With DFT (r2SCAN), we obtain for Sr$_{2}$Ag$_{6}$In [P$\bar{3}$m1] a volume per atom of 23.2 Å³/atom.

With BEEF-vdW, we obtain for La$_{3}$ZnCd$_{2}$Ga$_{9}$ [F222] an E$_{f}$ of -0.45 eV per atom.

Calculations on a neutral Y-on-Zn antisite in Y8IrZn2 [P-1] (33-atom cell) with DFT-PBEsol yield a DOS near E$_{F}$ (about ±0.4 eV) of 0.927 states/eV per atom.

Calculations on substitutional cadmium on the bismuth site in FeBi$_{2}$ [I4/mcm] (1 in 16) with DFT-PBEsol yield a substitutional energy of -0.20 eV.

Calculations on the (010) surface of Pb4SnSSe4 [C2/m] (4.3 Å film) with hybrid DFT (HSE06) yield an E$_{vac}$ − E$_{CBM}$ of 3.03 eV.

With MS0, we obtain for substitutional tin on the antimony site (site 4 of 6) in ordered In$_{0.625}$Al$_{0.375}$Sb [Amm2] (1 in 16) a substitutional energy of 0.85 eV.

Calculations on SrNi$_{2}$Al$_{9}$ [P6/mmm] with hybrid DFT (HSE06) yield a DOS near E$_{F}$ (about ±0.4 eV) of 0.290 states/eV per atom.

With DFT-PBEsol, we obtain for substitutional iron on the cobalt site in CaCo$_{2}$In$_{9}$ [P6/mmm] (1 in 6) a DOS near E$_{F}$ (about ±0.4 eV) of 0.380 states/eV per atom.

Calculations on Pb$_{5}$MgTeSe$_{3}$S$_{2}$ [I4mm] with PET-OMat-S (machine-learned potential) yield an E$_{f}$ of -0.59 eV per atom.

Calculations on a neutral indium-site vacancy (site 1 of 2) in YIn$_{3}$Te$_{4}$ [R$\bar{3}$m] (32-atom cell, from the pure elements) with DFT (r2SCAN) yield a formation energy E$_{f}$ of 0.80 eV.

Calculations on Pb substituting for In (site 1 of 5) in In5GaP4Sb2 [Pm] (1 in 10) with DFT (r2SCAN) yield a length of lattice vector a of 7.471 angstrom, a lattice constant b of 4.321 angstrom, a c-axis length of 10.50 angstrom, an average distance from the dopant site to its 4 nearest neighbors of 2.728 angstrom and a lattice volume change on a per-atom basis of 1.960 %.

Calculations on the (10-11) surface of GaGeSb [R-3m] (14.5 Å film) with r2SCAN+D3(BJ)+SOC yield an electron work function of 4.61 eV.

With rMS-RPBEl, we obtain for the (010) surface of HPbOI [Pnma] (10.4 Å film) an E$_{vac}$ − E$_{CBM}$ of 2.24 eV.

Calculations on ordered Cd$_{0.5}$Hg$_{0.5}$Se$_{0.5}$Te$_{0.5}$ [Cm] with hybrid DFT (HSE06) yield an E$_{f}$ of -0.47 eV per atom.

With WC+SOC, we obtain for a thin film exposing the (001) face of Sr$_{3}$Rh$_{4}$Zn$_{2}$ (about 8 Å thick (on the ordered crystal's own axes), with Pt for the outermost Rh) (remark: doubtful) a DOS near E$_{F}$ (about ±0.2 eV) of 0.756 states/eV per atom.

Calculations on Mo substituting for In in Pd3In [Pm-3m] (1 in 8) with AM05 (remark: doubtful: it includes the strain energy of another functional's geometry) yield a substitutional energy of 0.62 eV.